Simulation summary

- supported Mo3 cluster on low-cristobalite SiO2(101) covered with OSiMe3 at 2.4 groups/nm² and OH at 2.4 groups/nm², lowest-energy structure lying parallel to the surface: r2SCAN+rVV10 (remark: may include a change of the surface itself; an atom lies within the surface) overall charge state of the cluster from Bader charge analysis 0.38 e, adhesion energy relative to the free cluster frozen in its supported geometry (positive = bound) 1.40 eV